DFT results

amorphous-phase Al2O3, θ(F) = 7.2 nm⁻², ligand transfer F* + AlCl(CH3)2 → CH3* + AlFCl(CH3), which hands CH3 to a top Al atom (originally bonded to 2 O and 2 F), 1.11 nm² supercell / r2SCAN+rVV10 (remark: one patch of a glass that a learned potential made; the surface is metastable, as it has a lower form) / new C–Al bond length in the product 1.92 Å